Computed values

At the r2SCAN meta-GGA level, Wᵢ diffusion in Ta₄N₅ in I4/m shows a Bader charge on W in the most stable configuration of 1.44 e, a magnetic moment of W in the lowest-energy state of 0.26 Bohr magnetons, a ground-state relaxation volume of 6.3 Å3 and a closest W-N contact in the lowest-energy structure of 2.17 Å. According to r2SCAN on r2SCAN+rVV10 geometries, a surface W atom (bonded to 2 O and 10 W, and to O of the adsorbate; 1.1 Å below the adsorbate-free surface's top heavy atom) beside the adsorbed product of the step MeOH → OMe* + H* (MeOH dissociates at a bond to H) on W(110) with one threefold-site O atom per two top-layer W atoms (2×1 periodicity) (θ = 0.88 nm⁻²) (remark: the product may have lower forms) has a Q_Bader of W (ground state) of 0.84 e and a Bader charge of W with the core hole (hole charge included) of 0.30 e.